Simulation summary

Rb3CrH6 (Fm-3m), neutral vacancy on the Cr sublattice (V(Cr)), 40 atoms per supercell by HSE06 (remark: doubtful: the moment doesn't fit the electron count, so bands are partly filled on this k-mesh) -> calculated widest gap near the Fermi level 3.722 eV, calculated gap between filled and empty levels 0.000 eV, net spin moment of the cell 9.25 μB, largest spin moment on one atom 3.128 μB